When CuNi$_{4}$Pt$_{3}$ (Pmm2, orthorhombic) is calculated with HSE06 hybrid DFT (remark: doubtful), the energy of formation is -0.24 eV per atom. We ran HSE12s on Ga$_{2}$GeMn$_{5}$ (I$\bar{4}$m2, tetragonal) (remark: not the ground state) and found that its net moment is 0.00 μB per atom. When Au2CoGeS4 (Pmn21) (spins ferromagnetic) is calculated with r2SCAN meta-GGA, the lattice constant a is 7.463 Å, the lattice constant b is 7.038 Å, the lattice constant c is 6.464 Å, the density is 6.394 g/cm³ and the mean distance to the nearest neighbour is 2.271 Å. We ran mTASK on SnMoS4 (Cm) (remark: doubtful: the gap is so narrow that the bands may be inverted) and found that its mean electron mass is 0.53 electron masses.